First-principles data

Crystal	Symmetry	System	Functional	Remark	NQCC of ¹¹⁵In [MHz]	∫(ρ↑ − ρ↓) dV over the atom's Voronoi cell [electrons]
InGaZnO4 (indium gallium zinc oxide)	P2/m	Al–Zn defect pair (Al_Ga–Zn_Ga), Ga and Zn ordered in rows, charge 0, spin 1/2, about Cs symmetry, nucleus: In with 6 O at 2.15 to 2.27 Å, 3.12 Å from the atom with the most spin	r2SCAN on HSE06 geometries	-	189	-0.002
cubic In2O3	-	Ge–N defect pair (Ge_In–N_O), charge +1, spin 1/2, on the In site with 6 O at a mean 2.18 Å, about C1 symmetry, nucleus: In with 5 O at 2.13 to 2.32 Å and 1 N at 2.25 Å, 2.25 Å from the atom with the most spin	r2SCAN on HSE06 geometries	this charge is never the stable one	97.4	-0.006